Simulation summary

compound, system, method, remark, bond dissociation energy at 0 K [eV]
the gas-phase dissociation MnI(CO)3 → Mn(CO)3 + I, -, CCSD(T)//ωB97X-D3(BJ), not checked against measurements; some of this molecule's thresholds have a large triples correction; a ground state's spin is unsure; spin-contaminated, 3.30
gas-phase dissociation InBr3(NCMe) → InBr2(NCMe) + Br, NCMe: acetonitrile, CCSD(T)//ωB97X-D3(BJ), not checked against measurements, 3.44
SF5Br → SF5 + Br (gas phase), -, CCSD(T)//ωB97X-D3(BJ), not checked against measurements, 1.91
gas-phase dissociation GaMe2(iBu) → GaMe2 + iBu, -, CCSD(T)//ωB97X-D3(BJ), not checked against measurements, 3.18
gas-phase dissociation MgCp(OSiMe3) → MgCp + OSiMe3, -, PBE0-D3(BJ)//ωB97X-D3(BJ), not checked against measurements, 4.74
gas-phase dissociation BPhCl2 → BCl2 + Ph, -, ωB97M-V//ωB97X-D3(BJ), not checked against measurements, 5.19
gas-phase dissociation La(NH2)(NMe2)2 → La(NH2)(NMe2) + NMe2, -, PBE0-D3(BJ)//ωB97X-D3(BJ), not checked against measurements, 3.33